DFT results

| compound | space group | system | functional | computed band gap E_g [eV] | expt. |
|---|---|---|---|---|---|
| CdSb | P4/mmm | - | DFT (r2SCAN) | 0.00 | CdSb (Pbca): band gap 0.5 eV |
| rhombohedral ScGaZnO4 (scandium gallium zinc oxide) | R3m, rhombohedral | uniaxial strain ε = -1.5% along [11-20] | DFT (PBE) | 2.21 | - |
| Ta2W2MoN5 | C2 | - | DFT (PBE) | 0.00 | - |
| hexagonal intermetallic MoRh9 | P-6m2, hexagonal | - | DFT (r2SCAN) | 0.00 | - |